DFT results

At the HSE06 at r2SCAN's lattice level, the (C<sub>Si</sub>–V<sub>Si</sub>) defect complex in 3C-SiC (3C polytype, charge -1, Cs symmetry, local vibrational mode: the 2nd highest of 3, in a phonon gap) (remark: its lab check passed, but had no case like this) shows a harmonic wavenumber of 717 cm-1.

According to r2SCAN ΔSCF on r2SCAN+rVV10 geometries, a surface Co atom (bonded to 9 Co, and to 2 C and Mo of the adsorbate; 0.3 Å above the adsorbate-free surface's top heavy atom) beside intact adsorbed Mo(C6H6)2 on bare Co(0001) slab (coverage 1.19 per nm²) (remark: its lab check passed, but had no case like this; partly dissociated, with a bond stretched by over 18%; its calibration, in a metal, may not carry over; about the mean of a spin-split line) has a core-level Co 2p3/2 binding energy (from the Fermi level, calibrated to one measured line) of 778.32 eV.

According to HSE06 ΔSCF, an Al atom (bonded to 3 N at 1.87 to 1.91 Å; 1.9 Å from the defect's centre; 1.0 Å into the Al0.25Ga0.75N from the interface at the N face (000-1) of GaN) at an N vacancy (charge 0; spin moment 1 μB; 1.6 Å into the Al0.25Ga0.75N from the interface at the N face (000-1) of GaN) in a stack of epitaxial Al<sub>0.25</sub>Ga<sub>0.75</sub>N on GaN(0001) with no misfit strain relaxation (remark: atoms' shifts narrowly missed their lab check; one small model of the interface; the alloy is an ordered stand-in; the mean of any spin-split line; includes a move of the unpaired electrons, which photoemission may not show; the frozen core made Al's shifts 12% off in test molecules) has a core-level Al 2p binding-energy shift (relative to the mean line inside the Al0.25Ga0.75N without the defect) of -0.02 eV.

According to PBEsol on HSE06 geometries, the Co<sub>Ti</sub> defect in antiferrodistortive TiSrO<sub>3</sub> (charge +1, spin 1, about C1 symmetry, nucleus: O with 1 Co at 1.76 Å, 1 Ti at 2.25 Å and 4 Sr at 2.68 to 2.81 Å, 1.76 Å from the atom with the most spin) (remark: a lower, rearranged state exists; some of the distortion may be the host's own) has an isotropic ¹⁷O hyperfine coupling a of -6.37 MHz, an axial ¹⁷O hyperfine coupling b (A∥ = a + 2b) of 13.6 MHz, a quadrupole coupling eQVzz/h of ¹⁷O of -3.99 MHz and a net spin on the atom (in its Voronoi cell) of 0.338 electrons.

According to HSE06 on r2SCAN geometries, an O atom (bonded to 3 In and 1 Zn; 3.52 Å from the defect) at an O vacancy (charge +2; the missing O was bonded to 4 In; nearest metals In at 2.3 Å, In at 2.4 Å, In at 2.5 Å, In at 2.8 Å and Zn at 3.4 Å) in amorphous oxide of In and Zn in the atomic ratio 2:1 (remark: such values missed their lab check; a learned potential made the glass; the sign means little, as η is near 1) has a quadrupole coupling C_Q of ¹⁷O of -1.85 MHz.

According to harmonic transition-state theory on RPBE//rev-vdW-DF2, Br transfer from adsorbed SiBrI<sub>3</sub> to the Mo/Si-terminated tetragonal MoSi<sub>2</sub>(110) surface to give SiI<sub>3</sub>* and Br* (remark: the barrier may be too low, as DFT didn't follow the whole path) has a log10 of the forward rate constant in s⁻¹ (200 °C) of 9.0, a log10 of the forward rate constant in s⁻¹ (300 °C) of 9.6, a log10 of the forward rate constant in s⁻¹ (400 °C) of 10.0, a log10 of the backward rate constant in s⁻¹ (300 °C, per site at unit coverages) of 3.0 and a log10 of the reaction probability per collision from the gas (300 °C) of 0.0.

At the PBEsol on r2SCAN geometries level, interstitially incorporated Bi in amorphous Ta<sub>50</sub>C<sub>25</sub>N<sub>25</sub> (relaxed from the largest voids, mean over sites) (remark: the same calculation in r2SCAN missed its lab check; a learned potential made the glass; other atoms move most in some hops; an estimate, as the glass settled further at some sites; single hops understate the barrier to diffusion) shows a solution energy at the easiest hop's saddle (against bulk Bi) of 5.83 eV.

At the r²SCAN level, Y on W's site in amorphous Ta40W35Si25 (mean over sites) (remark: not checked against measurements; a learned potential made the glass; some hops end in hardly any well; only 1 site gave a value; sites were chosen for an easy hop of the host's atom) shows a barrier to hop into a neighbouring W vacancy of 1.57 eV.

At the r2SCAN with HSE06 band edges level, the Ni<sub>Mg</sub> defect in cubic ordered Mg<sub>0.25</sub>Zn<sub>0.75</sub>Se (P-43m) (an ordered alloy) (remark: this method missed its lab check) shows a highest stable charge of 1 e and a lowest stable charge of -1 e.

At the HSE06 level, the Sc<sub>Hf</sub> defect in ordered Hf<sub>0.5</sub>Zr<sub>0.5</sub>O<sub>2</sub> (Pc) (polar orthorhombic phase, Hf and Zr in alternate (001) planes, charge 0, spin 1/2, about C1 symmetry, nucleus: Zr with 7 O at 2.02 to 2.27 Å, 2.27 Å from the atom with the most spin) (remark: a lower, rearranged state exists; the isotropic part is numerically unsure by about 3 MHz; the isotropic part lacks core polarization) shows an isotropic ⁹¹Zr hyperfine coupling a of 8.32 MHz.

According to r²SCAN, one impact of a neutral 35 eV Ar atom on clean amorphous Al<sub>2</sub>O<sub>3</sub> surface (incident along the normal, aimed at a point 0.1 Å from the highest atom, which is O, on a line that passes 0.10 Å from O at the top and 1.49 Å from Al 0.5 Å below the top, slab at 0 K, at the moment of the greatest force on the projectile) (remark: not checked against measurements; one trajectory, not a mean; a learned potential made the glass) has a potential energy (relative to the slab at rest and the projectile far away) of 12.53 eV.

At the r²SCAN level, Cu hopping between interstitial positions in cubic Sc<sub>2</sub>O<sub>3</sub> (path: the lowest for long-range travel, charge +2) (remark: a rival form or path lies close; the supercell may bias an open shell's anisotropy; not checked against measurements) shows a lowest principal value of the saddle's elastic dipole less the ground state's orientation average (positive if it expands the crystal) of -5.1 eV, a middle principal value of the saddle's elastic dipole less the ground state's orientation average (positive if it expands the crystal) of 3.9 eV and a highest principal value of the saddle's elastic dipole less the ground state's orientation average (positive if it expands the crystal) of 7.7 eV.

According to HSE06, the Ru<sub>In</sub> defect in zincblende InP (F-43m) (in its lowest form at each charge) has a relaxation volume (charge +1, Fermi level at the valence band top) of -16.1 Å³, a relaxation volume (charge +1, Fermi level at the conduction band bottom) of -2.0 Å³, a slope of the formation energy with tensile biaxial strain in the (001) plane (charge +1, Fermi level at the valence band top) of 65 meV/% and a slope of the formation energy with tensile strain under uniaxial stress along [110] (charge +1, Fermi level at the valence band top) of 32 meV/%.

According to r²SCAN, amorphous indium gallium zinc oxide (In:Ga:Zn = 3:1:1 in atomic ratio) with interstitial hydrogen (charge -1, as a hydroxyl whose O is bonded to Zn at 2.01 Å, In at 2.12 Å, Zn at 2.18 Å, with the next O 1.58 Å from H) (remark: a learned potential made the glass; this method's wavenumbers just missed their lab check) has a harmonic O-H stretch wavenumber of 2798 cm-1, a O-H bond length of 1.013 Å and a Bader charge of H of 0.61 e.

At the r²SCAN level, the (V<sub>Zn</sub>–H<sub>i</sub>) defect complex in zincblende ZnTe (in its lowest form at each charge) (remark: not checked against measurements) shows a relaxation volume (charge -1, Fermi level at the valence band top) of -7.8 Å³, a relaxation volume (charge -1, Fermi level at the conduction band bottom) of -24.0 Å³, a slope of the formation energy with tensile biaxial strain in the (001) plane (charge -1, Fermi level at the valence band top) of 22 meV/%, a slope of the formation energy with tensile strain under uniaxial stress along [110] (charge -1, Fermi level at the valence band top, minimum over orientations) of 5 meV/% and a slope of the formation energy with tensile strain under uniaxial stress along [110] (charge -1, Fermi level at the valence band top, maximum over orientations) of 17 meV/%.

At the DD-PBE0 on HSE06 geometries level, Y on La's site next to interstitial O in hexagonal La2O3 (P-3m1) (charge -1, spin 1/2, about Cs symmetry) (remark: this charge is never the stable one) shows a net spin on all the La atoms of -0.01 electrons, a net spin on all the O atoms of 1.01 electrons and a net spin on all the Y atoms of 0.00 electrons.